First-principles data

1. GaSbS4 (P2/m, no. 10): HSE calculated least direct gap 1.36 eV